Calculated properties

NaGeO(AsO4) (C2/c), at 600 K by DFT-r2SCAN -> median mean free path of heat carriers 8.8 nm, median group speed of heat-conducting phonon modes 3.4 km s⁻¹, median heat-carrier lifetime 2.3 ps
cubic MoW (Fd-3m), at 300 K by DFT-r2SCAN -> median mean free path of heat carriers 79 nm, median group speed of heat-conducting phonon modes 2.9 km s⁻¹, median heat-carrier lifetime 34 ps
rhombohedral RhBO3 (R-3c), at 300 K by DFT-r2SCAN -> median mean free path of heat carriers 150 nm, median group speed of heat-conducting phonon modes 4.5 km s⁻¹, median heat-carrier lifetime 30 ps
SrLaCuS3 (Pnma), at 300 K by DFT-r2SCAN -> median mean free path of heat carriers 26 nm, median group speed of heat-conducting phonon modes 2.5 km s⁻¹, median heat-carrier lifetime 9.6 ps
FeAs3O9 (Cc), at 600 K by r²SCAN+U -> median mean free path of heat carriers 12 nm, median group speed of heat-conducting phonon modes 2.6 km s⁻¹, median heat-carrier lifetime 4.5 ps
1T-Gd2CCl2, at 600 K by r²SCAN+rVV10 -> median mean free path of heat carriers 20 nm, median group speed of heat-conducting phonon modes 2.3 km s⁻¹, median heat-carrier lifetime 6.3 ps
monoclinic SrBa5Te6 (C2/m), at 600 K by r²SCAN+rVV10 -> median mean free path of heat carriers 15 nm, median group speed of heat-conducting phonon modes 1.6 km s⁻¹, median heat-carrier lifetime 8.2 ps
β-ZnCePO, at 300 K by DFT-r2SCAN -> median mean free path of heat carriers 67 nm, median group speed of heat-conducting phonon modes 2.7 km s⁻¹, median heat-carrier lifetime 25 ps
monoclinic TaSr2N3 (C2/c), at 300 K by DFT-r2SCAN -> median mean free path of heat carriers 18 nm, median group speed of heat-conducting phonon modes 2.2 km s⁻¹, median heat-carrier lifetime 7.3 ps
double perovskite YbSr2SbO6, at 300 K by DFT-r2SCAN -> median mean free path of heat carriers 30 nm, median group speed of heat-conducting phonon modes 2.9 km s⁻¹, median heat-carrier lifetime 10 ps
hexagonal SnCrO2 (P6_3/mmc), at 300 K by r²SCAN+U -> median mean free path of heat carriers 35 nm, median group speed of heat-conducting phonon modes 4.4 km s⁻¹, median heat-carrier lifetime 7.5 ps
LiNiAsO4 (Pnma), at 300 K by r²SCAN+U -> median mean free path of heat carriers 27 nm, median group speed of heat-conducting phonon modes 3.4 km s⁻¹, median heat-carrier lifetime 7.2 ps